First-principles data

| crystal | symmetry | case | functional | lowest optical phonon frequency at Γ (imaginary shown as negative) [cm-1] |
|---|---|---|---|---|
| LaPdGe2Si | I4mm | +2% biaxial strain in the (100) plane | r2SCAN | 84.52 |
| hexagonal Zr2WN | P63/mmc | - | PBEsol | -41.79 |